HSE06 on r2SCAN geometries predicts that an O atom (bonded to 3 Ga; 3.00 Å from the defect) at interstitial H (charge +1; as a hydroxyl; nearest metals Ga at 2.4 Å, Ga at 2.5 Å, Ga at 2.7 Å, Ga at 3.0 Å and Ga at 3.5 Å) in Ga2O3 (amorphous) (remark: such values missed their lab check; a learned potential made the glass; includes a lasting rearrangement of the glass) has a quadrupole coupling C_Q of ¹⁷O of 4.71 MHz.
r2SCAN with semicore states gives an O atom (bonded to 3 In and 1 Ga at 1.90 to 2.41 Å) in a-InGaZnO (In:Ga:Zn = 10:1:1) (defect-free quenched configuration #6) (remark: such values missed their lab check; a learned potential made the glass; the sign means little, as η is near 1) a quadrupole coupling C_Q of ¹⁷O of 2.33 MHz.